formula, space group, system, theory, wavenumber of the lowest-lying optical phonon at the Brillouin zone centre (negative if imaginary) [cm-1]
Ni3Pd, P-3m1, -, PET-OMat-S (machine-learned potential), 21.02
TiTaC2, P4/mmm, +2% uniaxial strain along [100], DFT-PBEsol, 237.3